Task: estimate the r2SCAN meta-GGA result for Zn5K2As4 in Cmcm.
Answer: field gradient Vzz (K) 1.48 ×10²¹ V/m², field gradient's asymmetry (K) 0.46, quadrupole coupling size (K) 2.16 MHz and highest NQR line (K) 1.12 MHz